Simulation summary

When Ar at an interstitial site in C1 Ti1 (Fm3̄m, cubic) (Ar kicks one C atom off its site and occupies it, Ar pressure of 1 bar, assuming no compound formation) is calculated with r2SCAN meta-GGA (remark: not checked against measurements; the lowest interstitial has a host atom off its site, which may take a high barrier to reach), the log₁₀ ceq (dissolved Ar atoms per host atom, T = 100 °C) is -133.6, the log₁₀ ceq (dissolved Ar atoms per host atom, T = 400 °C) is -76.7 and the log₁₀ ceq (dissolved Ar atoms per host atom, T = 800 °C) is -50.2.